Simulation summary

optB88-vdW//rev-vdW-DF2 predicts that the reaction CH3OH* → CH3* + OH* on Ir(111) precovered with 2.5 Me-amd per nm² (1.61 nm² cell, Me-amd: N,N'-dimethylacetamidinate) (remark: the same calculation in rev-vdW-DF2 missed its lab check on clean surfaces' barriers; a lower path, on which other bonds change too, may exist) has an activation barrier from the adsorbed reactant of 2.06 eV, a reverse activation barrier from the separately adsorbed products of 2.10 eV and an energy of the transition state relative to the gas-phase reactant of 1.26 eV.